Computed values

* Cs2Cd2AsBr3 [P-4m2]: r2SCAN+rVV10 shear modulus 10 GPa, E 27 GPa
* NiPtO3 [P21/c]: r2SCAN+U shear modulus 97 GPa, E 253 GPa
* wurtzite cobalt(II) oxide [P6_3mc]: r2SCAN+U shear modulus 35 GPa, E 97 GPa [measured: CoO (Fm-3m): shear modulus 70 GPa; CoO (cubic, Fm-3m): Young's modulus 186 GPa (polycrystal, 293 K)]
* Sr2Si3O8 [P2_1/c]: r2SCAN meta-GGA shear modulus 36 GPa, E 93 GPa
* Zr7Sn15TaMoO48 [P1]: r2SCAN meta-GGA shear modulus 99 GPa, E 255 GPa
* LiNbO3-type magnesium metastannate: r2SCAN meta-GGA shear modulus 99 GPa, E 250 GPa
* α-gadolinium sesquisulfide: r2SCAN meta-GGA shear modulus 40 GPa, E 103 GPa
* Ag2CdSnTe3S [Cm]: r2SCAN+rVV10 shear modulus 13 GPa, E 35 GPa
* Fe3Al3Si2 [P1]: r2SCAN meta-GGA shear modulus 98 GPa, E 241 GPa
* LaAcO2S [P3m1]: r2SCAN+rVV10 shear modulus 50 GPa, E 130 GPa
* ordered Hf0.5Ti0.5O2 [C2/c]: r2SCAN meta-GGA shear modulus 54 GPa, E 146 GPa
* YTiNi2 [Amm2], no spin: r2SCAN meta-GGA shear modulus 22.6 GPa, E 62.5 GPa
* GeSi8C9 [P3m1]: r2SCAN+rVV10 shear modulus 197 GPa, E 458 GPa
* Ti2ReNi2Ga [P-3m1]: r2SCAN meta-GGA shear modulus 58 GPa, E 159 GPa
* iridium disulfide [P-1]: r2SCAN meta-GGA shear modulus 32 GPa, E 77 GPa
* Ba8Sr7Eu(O2)16 [P1]: r2SCAN meta-GGA shear modulus 35 GPa, E 91 GPa
* MoOs2Ir2 [R-3m]: DFT-LDA shear modulus 212 GPa, E 538 GPa
* Fe2CrO4 [P4122]: r2SCAN+U shear modulus 61 GPa, E 165 GPa
* Sr2NiSbO6 [I4/m]: r2SCAN meta-GGA shear modulus 72 GPa, E 187 GPa
* Sr3SnF2 [Cmcm]: r2SCAN+rVV10 shear modulus 22 GPa, E 56 GPa
* Mn2C [Pnnm]: r2SCAN meta-GGA shear modulus 81 GPa, E 205 GPa
* Ga5O7(OH) [P6_3mc]: r2SCAN meta-GGA shear modulus 82 GPa, E 215 GPa
* Ti8O15 [C2/m]: DFT (PBEsol) shear modulus 68 GPa, E 182 GPa
* TaIrSi [Pnma]: r2SCAN meta-GGA shear modulus 140 GPa, E 359 GPa